Computed values

1. amorphous InGaZnO4 (cooled at 270 K/ps), O atom (neighbours Ga at 1.84 Å (which has 4 O), In at 2.09 Å (4 O), In at 2.17 Å (5 O); 3.3 Å from the defect) at an O vacancy holding one H (charge 0; as H on metal; the missing O was bonded to 2 In, 1 Ga and 1 Zn; nearest metals In at 2.1 Å, Zn at 2.2 Å, In at 2.3 Å, Ga at 3.2 Å and Ga at 3.4 Å): DFT (r2SCAN) (remark: a learned potential made the glass; it may ionize in a larger cell; this form is never the stable one in HSE06) local s spin magnetization inside the PAW sphere 0.012 electrons, atomic p spin population (PAW sphere) 0.071 electrons
2. amorphous indium gallium oxide with an atomic In:Ga ratio of 1:2, Ga atom (neighbours O at 1.79, 1.82 and 1.91 Å; nearest metal Ga at 2.91 Å; 1.79 Å from the defect) with the most spin in its sphere at an O vacancy (charge +1; the missing O was bonded to 3 Ga; nearest metals Ga at 1.6 Å, Ga at 1.8 Å, Ga at 2.1 Å, In at 3.1 Å and Ga at 3.6 Å): LAK on r2SCAN geometries (remark: a learned potential made the glass; it may ionize in a larger cell; this form is never the stable one in HSE06) local s spin magnetization inside the PAW sphere 0.041 electrons, atomic p spin population (PAW sphere) 0.053 electrons, n_d↑ − n_d↓ in the atom's PAW sphere 0.018 electrons